| formula | case | method | remark | C 1s BE (vs. E$_{vac}$ of the adsorbate-free surface, one-point calibration to experiment) [eV] |
|---|---|---|---|---|
| aminated monoclinic HfO$_{2}$(001) with 3.8 × 10¹⁴ cm⁻² bridging NH$_{2}$ and 3.8 × 10¹⁴ cm⁻² bridging OH | C atom (bonded to 3 H and C; one of 2 alike) of intact adsorbed iPrOH, at a coverage of 0.95/nm² | PBEsol ΔSCF on r2SCAN+rVV10 geometries | its lab check passed, but had no case like this; the surface is metastable, as it has a lower form | 290.17 |
| am-SiO$_{2}$ with a surface F concentration of 4.1 at./nm² | C atom (bonded to H and 2 N; C-N 1.31 to 1.36 Å) of intact adsorbed 1,2,4-triazole, at a coverage of 0.69/nm² | HSE06 ΔSCF on r2SCAN+rVV10 geometries | its lab check passed, but had no case like this; one small patch, and a learned potential made the glass; the surface is metastable, as it has a lower form | 293.28 |
| bare (0001)-oriented β-Si$_{3}$N$_{4}$ surface | C atom (bonded to 3 H and C; 2.3 Å above the adsorbate-free surface's top heavy atom) of intact adsorbed SiH2(NEt2)2, at a coverage of 0.67/nm² | HSE06 ΔSCF on r2SCAN+rVV10 geometries | its lab check passed, but had no case like this; the surface is metastable, as it has a lower form; partly dissociated, with a bond stretched by over 18%; at best metastable, as a reacted form is lower | 289.92 |
| am-Al$_{2}$O$_{3}$ with a surface F concentration of 7.2 at./nm² | C atom (bonded to 2 F and C; C-F 1.30 Å, C-C 1.34 Å) of intact adsorbed hexafluorobutadiene, at a coverage of 0.90/nm² | HSE06 ΔSCF on r2SCAN+rVV10 geometries | its lab check passed, but had no case like this; one small patch, and a learned potential made the glass; the surface is metastable, as it has a lower form | 296.62 |